Simulation summary

At the r²SCAN + Kubo-Greenwood on PBEsol geometries level, a random distribution of P on the Co sublattice of cobalt (P63/mmc, hexagonal) (3.1 for every 100 sites of the host lattice, starting from ferromagnetic order, stationary atoms, mean over transport directions) (remark: not checked against measurements; this functional tends to overestimate metals' moments) shows a spin-up residual resistivity (spin parallel to the initial moments) of 52 uOhm cm and a single-spin-channel residual resistivity ρ0 (spin antiparallel to the initial magnetisation) of 92 uOhm cm.